| Crystal | Case | Theory | Remark | Energy required to remove the adatom from the surface to vacuum as a free atom [eV] |
|---|---|---|---|---|
| individual iron adatom on the surface of monolayer 1T-HfS$_2$ | unreacted adsorbed state | rev-vdW-DF2 | the same calculation in r2SCAN+rVV10 missed its lab check | 3.88 |
| single Sb adatom on one-layer MoTe$_2$ | unreacted adsorbed state | PBEsol | the same calculation in r2SCAN+rVV10 missed its lab check | 0.61 |
| Mg adatom (single, isolated) on monolayer h-BN | unreacted adsorbed state | HSE06+D3(BJ)//r2SCAN+rVV10 | the same calculation in r2SCAN+rVV10 missed its lab check | 0.27 |
| single Bi adatom on bare CoSi2(111), ending in a Si-Co-Si trilayer | unreacted adsorbed state | RPBE | the same calculation in r2SCAN+rVV10 missed its lab check | 3.12 |
| a single Fe adatom on Si(111), with one CH3 on each top Si atom | unreacted with the surface | PBEsol | the same calculation in r2SCAN+rVV10 missed its lab check; may include a change of the surface itself; an atom lies within the surface | 4.34 |
| adsorbed Ta monomer on the p(2×2) buckled-dimer phase of clean Ge(100) | surface reaction allowed | HSE06+D3(BJ)//r2SCAN+rVV10 | the same calculation in r2SCAN+rVV10 missed its lab check; may include a change of the surface itself; an atom lies within the surface; it reacts with the surface, and a lower structure may well be missing | 7.16 |
| Nb adatom on Ir(111) | unreacted adsorbed state | r2SCAN+rVV10 | this method missed its lab check | 7.09 |
| a single Ag adatom on hydroxylated monoclinic HfO2(-111), with 2.3 terminal OH and 2.3 bridging OH per nm² | unreacted with the surface | r2SCAN+rVV10 | this method missed its lab check | 0.87 |
| Ti monomer on bare NiAl(110) | unreacted adsorbed state | RPBE | the same calculation in r2SCAN+rVV10 missed its lab check | 3.59 |
| single Co adatom on β-Si3N4(10-10) with 4.5 NH2 and 4.5 NH per nm² | unreacted adsorbed state | rev-vdW-DF2 | the same calculation in r2SCAN+rVV10 missed its lab check; may include a change of the surface itself | 1.17 |
| a single Mn adatom on bare C54-TiSi2(001) | unreacted with the surface | RPBE | the same calculation in r2SCAN+rVV10 missed its lab check; rests on an intact structure that is metastable against reacting with the surface; the thin slab distorts; the surface is metastable, as it has a lower form | 2.16 |
| isolated Mn adatom on clean Ta-terminated θ-TaN(0001) | unreacted adsorbed state | RPBE | the same calculation in r2SCAN+rVV10 missed its lab check | 3.02 |
| Zn monomer on bare TaC(100) | unreacted adsorbed state | PBEsol | the same calculation in r2SCAN+rVV10 missed its lab check | 0.65 |
| single Mg adatom on the adsorbate-free W-terminated WC(0001) face | unreacted adsorbed state | PBEsol | the same calculation in r2SCAN+rVV10 missed its lab check | 1.82 |
| individual antimony adatom on the surface of monolayer 1T-PtSe$_2$ | unreacted adsorbed state | rev-vdW-DF2 | the same calculation in r2SCAN+rVV10 missed its lab check; the intact adatom is only metastable | 0.83 |
| Ir monomer on bare InP(110) | surface reaction allowed | PBEsol | the same calculation in r2SCAN+rVV10 missed its lab check; it reacts with the surface, and a lower structure may well be missing | 7.30 |
| lone Co adatom on Mo(110) with 0.5 ML of O preadsorbed at threefold hollows in a (2×1) pattern | surface reaction allowed | r2SCAN+rVV10 | this method missed its lab check; it reacts with the surface, and a lower structure may well be missing | 3.40 |
| single Ag adatom on one-layer MoSe$_2$ | unreacted adsorbed state | r2SCAN+rVV10 | this method missed its lab check | 0.84 |